Simulation summary

Crystal  Symmetry  System  Theory  Result  experimental value
wolframite-type MnMoO4  -  -  r2SCAN+rVV10  formation energy per atom -2.2 eV per atom  MnMoO4 (C2/m): formation enthalpy = -284.8 kcal/mol (298 K, solution calorimetry)
TiZn8Ge3Si4P16  I-4  start: r²SCAN  GW (G₀W₀@r2SCAN)  theoretical band gap 1.8 eV  -